First-principles data

[HSE] L12 TaRh3 (remark: not checked against measurements): ballistic conductance per area (across the (001) plane) = 0.670 ×10¹⁵ S/m², ballistic conductance per area (across the (110) plane) = 0.651 ×10¹⁵ S/m², ballistic conductance per area (across the (111) plane) = 0.658 ×10¹⁵ S/m², ballistic conductance per area (mean over all planes) = 0.659 ×10¹⁵ S/m²
[r²SCAN] RbAu5 (#191), r2SCAN-relaxed structure: ballistic conductance per area (across the (0001) plane) = 0.449 ×10¹⁵ S/m², ballistic conductance per area (across the (10-10) plane) = 0.339 ×10¹⁵ S/m², ballistic conductance per area (across the (11-20) plane) = 0.343 ×10¹⁵ S/m², ballistic conductance per area (across the (10-11) plane) = 0.434 ×10¹⁵ S/m²
[LAK] WAl12 (#204), r2SCAN-relaxed structure: ballistic conductance per area (across the (001) plane) = 0.318 ×10¹⁵ S/m², ballistic conductance per area (across the (110) plane) = 0.332 ×10¹⁵ S/m², ballistic conductance per area (across the (111) plane) = 0.326 ×10¹⁵ S/m²
[LAK] LaTe3 (#63), DFT-r2SCAN optimised structure, a0 < c0 < b0 (remark: without dispersion, so weakly bound layers or chains may lie too far apart): ballistic conductance per area (across the (111) plane) = 0.381 ×10¹⁵ S/m²
[HSE] δ-AuSn (P63/mmc), r2SCAN structure: ballistic conductance per area (across the (0001) plane) = 0.678 ×10¹⁵ S/m², ballistic conductance per area (across the (10-10) plane) = 0.706 ×10¹⁵ S/m², ballistic conductance per area (across the (11-20) plane) = 0.720 ×10¹⁵ S/m², ballistic conductance per area (across the (10-11) plane) = 0.679 ×10¹⁵ S/m²
[r²SCAN] MnP-type PdGe (#62), r²SCAN meta-GGA geometry, axes labelled c, a, b from longest to shortest: ballistic conductance per area (across the (001) plane) = 0.402 ×10¹⁵ S/m², ballistic conductance per area (across the (100) plane) = 0.524 ×10¹⁵ S/m², ballistic conductance per area (across the (010) plane) = 0.489 ×10¹⁵ S/m², ballistic conductance per area (across the (110) plane) = 0.522 ×10¹⁵ S/m², ballistic conductance per area (across the (101) plane) = 0.506 ×10¹⁵ S/m², ballistic conductance per area (across the (011) plane) = 0.481 ×10¹⁵ S/m²
[LAK] InNbS2 (#187), r2SCAN-relaxed structure: ballistic conductance per area (across the (0001) plane) = 0.197 ×10¹⁵ S/m², ballistic conductance per area (across the (10-10) plane) = 0.326 ×10¹⁵ S/m², ballistic conductance per area (across the (11-20) plane) = 0.318 ×10¹⁵ S/m², ballistic conductance per area (across the (10-11) plane) = 0.324 ×10¹⁵ S/m²
[HSE] 211 MAX phase Ti2AlC, r2SCAN-relaxed structure: ballistic conductance per area (across the (0001) plane) = 0.170 ×10¹⁵ S/m², ballistic conductance per area (across the (10-10) plane) = 0.537 ×10¹⁵ S/m², ballistic conductance per area (across the (11-20) plane) = 0.515 ×10¹⁵ S/m², ballistic conductance per area (across the (10-11) plane) = 0.533 ×10¹⁵ S/m²
[HSE] LaAlSi2 (#164), r2SCAN-relaxed structure: ballistic conductance per area (across the (0001) plane) = 0.118 ×10¹⁵ S/m², ballistic conductance per area (across the (10-10) plane) = 0.363 ×10¹⁵ S/m², ballistic conductance per area (across the (11-20) plane) = 0.371 ×10¹⁵ S/m², ballistic conductance per area (across the (10-11) plane) = 0.343 ×10¹⁵ S/m²
[LAK] Ba7Al4Ge9 (#42), r²SCAN geometry, c < a < b setting: ballistic conductance per area (across the (111) plane) = 0.137 ×10¹⁵ S/m²
[TASK] Mn5Si3-type Ti5Si3 (remark: not checked against measurements): ballistic conductance per area (across the (0001) plane) = 0.402 ×10¹⁵ S/m², ballistic conductance per area (across the (10-10) plane) = 0.276 ×10¹⁵ S/m², ballistic conductance per area (across the (11-20) plane) = 0.274 ×10¹⁵ S/m², ballistic conductance per area (across the (10-11) plane) = 0.375 ×10¹⁵ S/m², ballistic conductance per area (mean over all planes) = 0.338 ×10¹⁵ S/m²
[GGA-PBEsol] Li2AgSn (#216), r2SCAN-relaxed structure: ballistic conductance per area (across the (001) plane) = 0.616 ×10¹⁵ S/m², ballistic conductance per area (across the (110) plane) = 0.612 ×10¹⁵ S/m², ballistic conductance per area (across the (111) plane) = 0.625 ×10¹⁵ S/m²
[LAK] Lu2Au (#62), r²SCAN meta-GGA geometry, axes labelled c, a, b from longest to shortest: ballistic conductance per area (across the (111) plane) = 0.233 ×10¹⁵ S/m²
[HSE] HfCoP (#62), r²SCAN meta-GGA geometry, axes labelled c, a, b from longest to shortest (remark: its Fermi surface is small, so slight doping could change this greatly): ballistic conductance per area (across the (001) plane) = 0.0323 ×10¹⁵ S/m², ballistic conductance per area (across the (100) plane) = 0.0303 ×10¹⁵ S/m², ballistic conductance per area (across the (010) plane) = 0.0503 ×10¹⁵ S/m², ballistic conductance per area (across the (110) plane) = 0.0466 ×10¹⁵ S/m², ballistic conductance per area (across the (101) plane) = 0.0334 ×10¹⁵ S/m², ballistic conductance per area (across the (011) plane) = 0.0474 ×10¹⁵ S/m²
[r²SCAN] Ba3Sn5 (#63), r²SCAN meta-GGA geometry, axes labelled c, a, b from longest to shortest: ballistic conductance per area (across the (111) plane) = 0.185 ×10¹⁵ S/m²
[GGA-PBEsol] Au3In (Pmmn), with the a axis shorter than b (remark: not checked against measurements): ballistic conductance per area (across the (111) plane) = 0.809 ×10¹⁵ S/m², ballistic conductance per area (mean over all planes) = 0.801 ×10¹⁵ S/m²
[GGA-PBEsol] Hf9Ni11 (#87), r2SCAN-relaxed structure: ballistic conductance per area (across the (001) plane) = 0.320 ×10¹⁵ S/m², ballistic conductance per area (across the (100) plane) = 0.338 ×10¹⁵ S/m², ballistic conductance per area (across the (110) plane) = 0.338 ×10¹⁵ S/m², ballistic conductance per area (across the (101) plane) = 0.335 ×10¹⁵ S/m², ballistic conductance per area (across the (111) plane) = 0.338 ×10¹⁵ S/m²
[LAK] Na2Tl (#20), DFT-r2SCAN optimised structure, a0 < c0 < b0: ballistic conductance per area (across the (111) plane) = 0.0610 ×10¹⁵ S/m²
[r²SCAN] Cu3Au-type PdCu3, r2SCAN-relaxed structure: ballistic conductance per area (across the (001) plane) = 0.886 ×10¹⁵ S/m², ballistic conductance per area (across the (110) plane) = 0.958 ×10¹⁵ S/m², ballistic conductance per area (across the (111) plane) = 0.933 ×10¹⁵ S/m²
[r²SCAN + SOC] L12 Zr3Al (remark: not checked against measurements): ballistic conductance per area (across the (001) plane) = 0.515 ×10¹⁵ S/m², ballistic conductance per area (across the (110) plane) = 0.514 ×10¹⁵ S/m², ballistic conductance per area (across the (111) plane) = 0.496 ×10¹⁵ S/m², ballistic conductance per area (mean over all planes) = 0.512 ×10¹⁵ S/m²
[GGA-PBEsol] β-Ni3Sb (#225), r2SCAN-relaxed structure (remark: the lattice has imaginary phonons at 295 K in one or more functionals): ballistic conductance per area (across the (001) plane) = 1.14 ×10¹⁵ S/m², ballistic conductance per area (across the (110) plane) = 1.08 ×10¹⁵ S/m², ballistic conductance per area (across the (111) plane) = 1.10 ×10¹⁵ S/m²
[GGA-PBEsol] NaSi6 (Cmcm), r2SCAN structure, axes a < b < c: ballistic conductance per area (across the (001) plane) = 0.279 ×10¹⁵ S/m², ballistic conductance per area (across the (100) plane) = 0.449 ×10¹⁵ S/m², ballistic conductance per area (across the (010) plane) = 0.172 ×10¹⁵ S/m², ballistic conductance per area (across the (110) plane) = 0.428 ×10¹⁵ S/m², ballistic conductance per area (across the (101) plane) = 0.440 ×10¹⁵ S/m², ballistic conductance per area (across the (011) plane) = 0.214 ×10¹⁵ S/m²
[r²SCAN + SOC] BaIn (#63), r²SCAN geometry, c < a < b setting: ballistic conductance per area (across the (111) plane) = 0.127 ×10¹⁵ S/m²
[HSE] NbPdSi (#62), r²SCAN meta-GGA geometry, axes labelled c, a, b from longest to shortest: ballistic conductance per area (across the (001) plane) = 0.404 ×10¹⁵ S/m², ballistic conductance per area (across the (100) plane) = 0.412 ×10¹⁵ S/m², ballistic conductance per area (across the (010) plane) = 0.374 ×10¹⁵ S/m², ballistic conductance per area (across the (110) plane) = 0.372 ×10¹⁵ S/m², ballistic conductance per area (across the (101) plane) = 0.412 ×10¹⁵ S/m², ballistic conductance per area (across the (011) plane) = 0.373 ×10¹⁵ S/m²